## wurtzite GaN (P63mc), As on N's site next to Cd on Ga's site, charge 0, spin 1/2, about Cs symmetry, nucleus: Ga with 4 N at 1.91 to 1.97 Å, 3.31 Å from the atom with the most spin
r2SCAN on HSE06 geometries results
nuclear quadrupole coupling constant (NQCC) of gallium-69: -10.3 MHz
Voronoi spin population of the atom: -0.001 electrons

## a-In-Ga-O (cation ratio In:Ga = 2:1), O atom (of a hydroxyl; neighbours In at 2.12 Å (which has 6 O), In at 2.17 Å (6 O), In at 2.34 Å (6 O); H at 0.998 Å; 1.0 Å from the defect) at interstitial H (charge +1; as a hydroxyl; nearest metals In at 2.4 Å, In at 2.4 Å, In at 2.7 Å, Ga at 2.7 Å and Ga at 2.9 Å)
LAK on r2SCAN geometries results
remark: such values missed their lab check; a learned potential made the glass
oxygen-17 quadrupolar coupling C_Q: -4.62 MHz
asymmetry parameter η of the electric field gradient tensor: 0.40

## supported Zn_4 cluster on a graphene sheet, prior to any reaction with the substrate
rev-vdW-DF2 results
remark: the same calculation in r2SCAN+rVV10 missed its lab check
E_upright/heaped − E_flat: -0.31 eV

## a-Ga-Zn-O (cation ratio Ga:Zn = 1:5), Ga atom (neighbours O at 1.81, 1.82 and 1.83 Å; H at 1.65 Å; nearest metal Zn at 2.89 Å; 1.65 Å from the defect) at an O vacancy holding two H (charge 0; as two H on metals; the missing O was bonded to 1 Ga and 3 Zn; nearest metals Ga at 1.8 Å, Zn at 2.0 Å, Zn at 2.7 Å, Zn at 2.8 Å and Zn at 3.1 Å)
HSE06 ΔSCF on r2SCAN geometries results
remark: not checked against measurements; a learned potential made the glass
gallium 2p core-level binding energy minus its mean value in the film without defects: -0.12 eV